First-principles data

HSE06 on r2SCAN geometries predicts that an O atom (bonded to 3 In and 1 Zn; 3.53 Å from the defect) at interstitial H (charge -1; as H on metal; nearest metals Zn at 1.7 Å, In at 1.9 Å, Zn at 2.7 Å, In at 2.9 Å and Ga at 3.3 Å) in amorphous InGaZnO4 (remark: such values missed their lab check; a learned potential made the glass; usually not the lowest form at this charge; includes a lasting rearrangement of the glass) has a ¹⁷O C_Q of -2.02 MHz.